Q: What does rev-vdW-DF2 give for an adatom of Ni on free-standing pentagonal monolayer PdSe2 (remark: depends on the cell's size; its spin or shape changed in this method; not checked against measurements)?
A: The binding energy of the free neutral atom to the sheet (positive if bound) is 3.52 eV.

Q: What does r2SCAN meta-GGA give for a free-standing (001) slab, 1.25 nm thick, of orthorhombic TiSi (No. 62) (20 atomic planes, Si/Ti termination top and bottom, bulk-truncated distance to the next Si/Ti layer 1.13 Å, 300 K, I ∥ [010], site-projected within atomic spheres)?
A: The share of the ballistic conductance (layer 1 from the top, Ti) is 11.1 %, the share of the ballistic conductance (layer 2 from the top, Si) is 0.6 %, the share of the ballistic conductance (layer 3 from the top, Si) is 0.6 %, the share of the ballistic conductance (layer 4 from the top, Ti) is 10.8 %, the share of the ballistic conductance (layer 5 from the top, Ti) is 8.4 % and the share of the ballistic conductance (layer 6 from the top, Si) is 0.8 %.

Task: estimate the r²SCAN+rVV10 result for wurtzite-type AlN with boron substituted on 8.33% of the cation sites (zero external stress, single Al44B4N48 SQS cell, lowest-lying free (unconstrained) switching path found, 48-f.u. cell).
Answer: volume per cation site (at the transition state) 20.32 Å³, c/a ratio (at the transition state) 1.621 and computed band gap (at the transition state) 4.48 eV

Q: What does transition-state theory on ωB97M(2)//PBE0-D3(BJ) give for the gas-phase reaction ZrCp2(OiPr)2 → ZrCp2(OH)(OiPr) + propene (remark: not checked against measurements)?
A: The log10 of the high-pressure rate constant in s⁻¹ (200 °C) is -15.4, the log10 of the high-pressure rate constant in s⁻¹ (300 °C) is -10.3 and the log10 of the high-pressure rate constant in s⁻¹ (400 °C) is -6.7.

Q: What does optB88-vdW//rev-vdW-DF2 give for *CH2CCHCH → *CHCHCCH + *H over Ru(10-15) (remark: the same calculation in rev-vdW-DF2 missed its lab check)?
A: The activation barrier from the adsorbed reactant is 0.59 eV.

Q: What does RPBE//rev-vdW-DF2 give for CH3NCH2 on a tetragonal MoSi2(110) surface terminated by both Mo and Si atoms (remark: the same calculation in rev-vdW-DF2 missed its lab check on binding energies)?
A: The harmonic free energy of adsorption at 10 Pa (200 °C) is 0.37 eV, the harmonic free energy of adsorption at 10 Pa (300 °C) is 0.65 eV and the harmonic free energy of adsorption at 10 Pa (400 °C) is 0.93 eV.

Q: What does r2SCAN meta-GGA give for H_{i}-O_{i} in 4H-SiC (No. 186) (4H polytype, charge -1, atom: Si with 1 H at 1.51 Å, 1 O at 1.63 Å and 3 C at 1.87 to 1.91 Å, 1.5 Å from the defect)?
A: The Bader charge of Si (ground state) is 2.90 e and the change in the Bader charge of Si (from the perfect crystal) is 0.17 e.

Task: estimate the r²SCAN ΔSCF on r²SCAN+rVV10 geometries result for an O atom (in C2H5O3Zn; bonded to C and O) of the adsorbed product of the step O-ZnEt* + O3 → O-Zn(OOOEt)* (earlier: ZnEt2 binds at O-H and loses Et as C2H6) on hydroxylated wurtzite ZnO(0001) (5.6 bridging OH/nm²) (coverage = 0.92/nm2) (remark: its lab check passed, but had no case like this; the slab has an unscreened polarization field; the slab's own field lowers the top's lines by roughly 0.2 eV against the substrate's; the product may have lower forms; less sure, as electrons probably drifted into a level that the hole pulls down).
Answer: core-level O 1s binding energy (from the vacuum level of the adsorbate-free surface, calibrated to one measured line) 536.37 eV and core-level O 1s binding-energy shift (relative to the substrate's own line) 3.09 eV

Q: What does PBE0-D3(BJ)//ωB97X-D3(BJ) give for the gas-phase protolysis Mo(CH2CHCH2)Cp(CO)2 + HCl → MoCpCl(CO)2 + CH3CHCH2 (remark: the same calculation in ωB97M-V missed its lab check on activation energies)?
A: The transition-state enthalpy at 298 K (relative to the separated reactants, singlet path, step 2 of 2) is 88.8 kJ/mol.

Q: What does transition-state theory on rev-vdW-DF2//r²SCAN+rVV10 give for the reaction Ru(EtCp)2 → C14H17Ru* + H* (by C-H scission; Ru(EtCp)2 = bis(ethylcyclopentadienyl)ruthenium) at a full inhibitor layer of aniline (bound by aniline → C6H6N* + ½ H2; 5.4 per nm²), less one molecule per cell, on clean Cu(111) surface (lateral cell area 1.48 nm², under 10 Pa of gas) (remark: not checked against measurements; with estimated vibrations)?
A: The Arrhenius activation energy of the reaction from the adsorbed state (250 °C) is 2.27 eV, the log10 of the rate constant of the reaction from the adsorbed state in s⁻¹ (250 °C) is -8.0, the log10 of the reverse rate constant in s⁻¹ (250 °C) is 10.0 and the log10 of the reaction probability per collision (250 °C) is -21.4.

Q: What does harmonic transition-state theory on rev-vdW-DF2 give for the reaction Rh(EtCp)(cod)* + O* → Rh(cyclo[CCH2CH2CHCHCH2CH2CH])(EtCp)* + OH* on Rh(211) (cod: 1,5-cyclooctadiene) (remark: this method missed its lab check on barriers; the barrier may be far too high, as the path may not begin at the reactant's lowest pose)?
A: The log10 of the forward rate constant in s⁻¹ (200 °C, per site at unit coverages) is 4.8, the log10 of the forward rate constant in s⁻¹ (300 °C, per site at unit coverages) is 6.1, the log10 of the forward rate constant in s⁻¹ (400 °C, per site at unit coverages) is 7.0 and the log10 of the backward rate constant in s⁻¹ (300 °C, per site at unit coverages) is 0.8.

Q: What does HSE06 on r²SCAN geometries give for an In atom (bonded to 5 O; to 6 O without the defect; 3.99 Å from the defect) at an O vacancy (charge +2; the missing O was bonded to 3 In; nearest metals In at 2.1 Å, In at 2.5 Å, In at 3.3 Å, In at 3.4 Å and In at 3.5 Å) in amorphous In2O3 (a-In2O3) (remark: such values missed their lab check, which had only other elements; a learned potential made the glass; includes a lasting rearrangement of the glass)?
A: The quadrupole coupling C_Q of ¹¹⁵In is 102 MHz.

Q: What does ωB97M-V//ωB97X-D3(BJ) give for gaseous Zn(MeCp)2 (name: bis(methylcyclopentadienyl)zinc)?
A: The C 2p share of the orbital emptied by vertical ionization is 95 % and the root-mean-square radius of the orbital emptied by vertical ionization is 2.0 Å.

Task: estimate the a collision-limit estimate on r²SCAN-D4//PBE0-D3(BJ) result for the gas-phase reaction Ge(vinyl)Cl3 → GeCl3 + vinyl (remark: not checked against measurements).
Answer: log10 of an upper bound on the high-pressure rate constant in s⁻¹ (200 °C) -16.3, log10 of an upper bound on the high-pressure rate constant in s⁻¹ (300 °C) -10.1 and log10 of an upper bound on the high-pressure rate constant in s⁻¹ (400 °C) -5.8

Task: estimate the PBE0-D3(BJ) on r²SCAN+rVV10 geometries result for the reaction Al-O + HF → Al-F + H-O of one molecule with one Al-O bond in non-crystalline Al2O3 (at the bond giving the lowest saddle point located) (remark: barely checked against measurements; a learned potential made the glass; probably about 0.2 eV too low, to judge by coupled cluster on molecules; the search is unsure in glasses with a metal; the molecule may have easier ways to react; includes the molecule's move from another atom, where it may react more easily).
Answer: activation barrier (from the molecule's lowest state beside the bond) 0.04 eV

Task: estimate the HSE06 (partly with r²SCAN force constants) + T-matrix and Boltzmann transport result for an As_{Ga} center in rhombohedral GaInZnO4 (No. 160) (ordered approximant, 1×10²⁶ neutral defects/m³) (remark: the same calculation in r2SCAN missed its lab check; the real, disordered material conducts heat much less well).
Answer: mean phonon-defect scattering rate from the force-constant change alone (0.5 THz) 0.065 ns⁻¹, mean phonon-defect scattering rate from the force-constant change alone (1 THz) 1.4 ns⁻¹, mean phonon-defect scattering rate from the force-constant change alone (1.5 THz) 15 ns⁻¹, mean phonon-defect scattering rate from the force-constant change alone (2 THz) 160 ns⁻¹, mean phonon-defect scattering rate from the force-constant change alone (3 THz) 60 ns⁻¹ and mean phonon-defect scattering rate from the force-constant change alone (4 THz) 65 ns⁻¹

Q: What does optB88-vdW//rev-vdW-DF2 give for the reaction N2* → 2 N* on Mo(110) precovered with 7.1 NH per nm² (1.12 nm² cell) (remark: not checked against measurements; the layer has a lower arrangement that the search missed; the search may have missed a lower arrangement of the layer)?
A: The reaction energy (each species adsorbed separately) is -2.18 eV.

Q: What does ωB97M(2)//PBE0-D3(BJ) give for the gas-phase reaction SbH2(OtBu) → SbH2(OH) + Me2C=CH2 (remark: not checked against measurements)?
A: The reaction enthalpy at 298 K is 64.1 kJ/mol.

Q: What does r²SCAN+rVV10 give for TiCl4 adsorbed on bare IrO2(110) (coverage 0.83 per nm², intact) (remark: this method missed its lab check; partly dissociated, with a bond stretched by over 18%; the thin slab distorts; at best metastable, as a reacted form is lower in r2SCAN+rVV10)?
A: The adsorption energy (negative if bound) is -2.19 eV.

Q: What does r²SCAN+rVV10 give for a pristine free-standing h-BN monolayer with one O atom on its surface (translocation transition state) (remark: bonds of the sheet break open)?
A: The distance from the sheet's mid-plane is 0.12 Å, the Bader charge of O is -1.17 e, the magnetic moment in the PAW sphere of O is 0.00 μB, the shortest distance from the guest O to the sheet's B is 1.29 Å, the shortest distance from the guest O to the sheet's N is 1.38 Å and the largest displacement of an atom of the sheet is 1.38 Å.

Q: What does r²SCAN+rVV10 give for one NH3 molecule in amorphous SiC:H with a hydrogen content of 42 at.% (simulation cell Si40C44H60) (passing through one cell's bottleneck ring (9 Si, 9 C), centered 1.17 Å from the nearest glass atom before insertion, nearest contact H···H = 1.51 Å) (remark: the glass is a bond-switching model; a lower path may be missing)?
A: The length of the hop over the barrier is 5.7 Å, the largest net move of an atom of the glass in the hop over the barrier is 1.5 Å, the barrier of that single hop from its shallower side (at coarser settings) is 0.13 eV and the barrier of that single hop from its deeper side (at coarser settings) is 1.89 eV.

Task: estimate the DD-r²SCAN result for Cl on N's site in wurtzite AlN (P63mc) (in its lowest form at each charge) (remark: not checked against measurements).
Answer: lowest principal value of the elastic dipole (positive if it expands the crystal) (charge +1, Fermi level at the valence band top) 14.1 eV, middle principal value of the elastic dipole (positive if it expands the crystal) (charge +1, Fermi level at the valence band top) 16.3 eV and highest principal value of the elastic dipole (positive if it expands the crystal) (charge +1, Fermi level at the valence band top) 24.9 eV

Task: estimate the scalar-relativistic ωB97M-V result for an isolated neutral H–Y atom pair (ΔE = E_pair − ΣE_atom, lowest electronic state identified) (remark: not checked against measurements).
Answer: interaction energy (0.6 Å apart) 64.88 eV, interaction energy (0.7 Å apart) 39.06 eV, interaction energy (0.8 Å apart) 23.99 eV, interaction energy (0.9 Å apart) 14.82 eV, interaction energy (1 Å apart) 8.970 eV and interaction energy (1.1 Å apart) 5.061 eV

Task: estimate the transition-state theory on r²SCAN+rVV10 result for the reaction Mo(C6H6)2 → C12H11Mo* + H* (by C-H scission) at a full inhibitor layer of acetylacetone (enol) (bound by Hacac → C5H7O2* + ½ H2; 2.7 per nm²), less one molecule per cell, on clean W(110) surface (lateral cell area 1.48 nm², under 10 Pa of gas) (remark: not checked against measurements; a spectator ligand has slipped on or left its metal; a structure isn't fully relaxed; other bonds change too; with estimated vibrations).
Answer: log10 of the reaction probability per collision (250 °C) 0.0

Q: What does r²SCAN-D4/SMD//B3LYP-D4 with no outer waters give for the aqueous conversion of [Ga(C2H3O2)2(H2O)4]⁺ (octahedral, singlet, ligand bound by 2 carboxyl O) to [Ga(C2H3O2)2(H2O)3]⁺ (octahedral, singlet, ligand bound by 3 carboxyl O) (balanced by liquid water; ligand, in any protonation state: acetate) (remark: not checked against measurements)?
A: The standard Gibbs energy change at 25 °C is 8.9 kJ/mol.

Task: estimate the G0W0@r²SCAN + r²SCAN relaxation energies result for a Cr_{Ga} center in GaN (remark: less sure for a partly filled d or f shell; a charge may not be stable; an unsure finite-size correction; the host's gap may be too narrow; not converged with the cell's size; not checked against measurements).
Answer: transition level above valence band (+3/+2) 0.12 eV

Task: estimate the RPBE ΔSCF on r²SCAN+rVV10 geometries result for a surface Ru atom (bonded to H, 6 Al and 4 Ru; 0.1 Å above the adsorbate-free surface's top heavy atom) beside intact adsorbed SiMe4 on bare (110) face of RuAl (coverage = 1.00/nm2) (remark: its lab check passed, but had no case like this; its calibration, in a metal, may not carry over).
Answer: core-level Ru 3d5/2 binding energy (from the Fermi level, calibrated to one measured line) 278.63 eV

Q: What does HSE06 hybrid DFT give for Mo on Al's site in InAl7N8 (Cm) (an ordered alloy, on the 4b site with 4 N neighbours at a mean 1.90 Å, with the pure elements as reservoirs) (remark: a hybrid suits this metal reservoir poorly; not checked against measurements)?
A: The formation energy with Fermi level in mid gap is 3.97 eV, the most stable charge with Fermi level in mid gap is 1 e, the formation energy with Fermi level at valence band top (charge +3) is -0.83 eV, the formation energy with Fermi level at valence band top (charge +2) is 0.10 eV, the formation energy with Fermi level at valence band top (charge +1) is 1.69 eV and the formation energy with Fermi level at valence band top (charge 0) is 5.07 eV.

Task: estimate the HSE06 on r²SCAN+rVV10 geometries result for a parallel bilayer of WS2 in AbA BcB stacking (under a vertical pressure of 0.5 GPa, sites lettered from the bottom, anions in capitals) (remark: not checked against measurements).
Answer: computed band gap 1.86 eV

Task: estimate the ωB97M(2)//PBE0-D3(BJ) result for the gas-phase reaction PH2F → PH + HF (remark: not checked against measurements; the program warned about an electronic state; the products need a change of spin).
Answer: activation enthalpy at 298 K (one step) 309.8 kJ/mol

Q: What does optB86b-vdW give for a MoS2(bottom)/MoS2(middle)/WS2(top) trilayer in AbA BaB AcA registry (atomic planes listed from the bottom, A/B/C for anions, layers strained to share one in-plane unit cell) (remark: not checked against measurements)?
A: The valence band maximum relative to the vacuum above is -5.545 eV and the conduction band minimum relative to the vacuum above is -4.462 eV.

Q: What does r2SCAN meta-GGA give for self-trapped holes (a peroxide at charge +2) in amorphous Ga-Zn oxide (Ga:Zn = 1:2) (on atoms within a few Å of an O site at the top of the valence band, originally bonded to Ga at 1.82 Å, Zn at 1.90 Å, Zn at 1.92 Å, Fermi level at the conduction band minimum, against the perfect film) (remark: a learned potential made the glass; not checked against measurements, and a related check on crystals missed; one site in one model; the holes would rather be in the valence band)?
A: The formation energy (charge +2) is 3.35 eV.